P21/c monoclinic phase of Hf0.5Zr0.5O2 with Ba dopants at 3.12% of cation sites and charge-neutralizing O vacancies at 1.56% of sites, clamped to the polar phase's (001) plane at -3% biaxial strain, in its own lowest orientation, one quasi-random Zr16Hf15BaO63 cell; DFT (r2SCAN) (remark: not checked against measurements); total energy relative to the ferroelectric orthorhombic (Pca2_1) film: -30.8 meV per formula unit
polar orthorhombic (Pca21) HfO2 with Gd on 6.25% of the cation sites and compensating vacancies on 1.56% of the O sites, clamped to the polar phase's (111) plane at -1% biaxial strain, in its own lowest orientation, one quasi-random Hf30Gd2O63 cell; HSE06 on r2SCAN+rVV10 geometries (remark: not checked against measurements); total energy relative to the ferroelectric orthorhombic (Pca2_1) film: 0.0 meV per formula unit